Computed values

Ge₂Te₃ (space group #2)
functional: r2SCAN
elastic shear modulus: 5 GPa
Young's modulus E: 13 GPa

Au2GeF8 (space group P-1)
functional: r2SCAN+rVV10
elastic shear modulus: 14 GPa
Young's modulus E: 37 GPa

cubic La₂O₃ (space group #206)
functional: r2SCAN+rVV10
elastic shear modulus: 42 GPa
Young's modulus E: 113 GPa

spinel ZnSc₂O₄
functional: r2SCAN
elastic shear modulus: 80 GPa
Young's modulus E: 207 GPa

Co₃Ni₈ (space group #12)
functional: r2SCAN
elastic shear modulus: 102 GPa
Young's modulus E: 265 GPa

Lu₃AlO₆ (space group #36)
functional: r2SCAN+rVV10
elastic shear modulus: 79 GPa
Young's modulus E: 205 GPa

Ge₂SiAs₃ (space group #12)
functional: r2SCAN+D4
elastic shear modulus: 23 GPa
Young's modulus E: 55 GPa

Ta₃Te₂ (space group #139)
functional: r2SCAN+rVV10
elastic shear modulus: 33 GPa
Young's modulus E: 86 GPa

NaPb4S5 (space group Immm)
functional: r2SCAN+rVV10
elastic shear modulus: 24 GPa
Young's modulus E: 63 GPa

BaSO₄ (space group #62)
functional: r2SCAN+rVV10
elastic shear modulus: 23 GPa
Young's modulus E: 61 GPa
measured: shear modulus = 22.8 GPa (barite, isotropic polycrystal average), Young's modulus = 57.8 GPa (barite, polycrystal, natural massive barite)

Ag₃SbO₄ (space group #76)
functional: r2SCAN
elastic shear modulus: 20 GPa
Young's modulus E: 56 GPa

Ag₄Ga (space group #87)
functional: r2SCAN
elastic shear modulus: 19 GPa
Young's modulus E: 53 GPa

BeGa₂O₄ (space group #148)
functional: r2SCAN
elastic shear modulus: 58 GPa
Young's modulus E: 155 GPa

KScW₂O₈ (space group #164)
functional: r2SCAN+rVV10
elastic shear modulus: 21 GPa
Young's modulus E: 53 GPa

Nb₂Cr₃Al (space group #166)
functional: r2SCAN
elastic shear modulus: 94 GPa
Young's modulus E: 247 GPa

CsHg₂Br₄ (space group #2)
functional: r2SCAN+rVV10
elastic shear modulus: 6 GPa
Young's modulus E: 15 GPa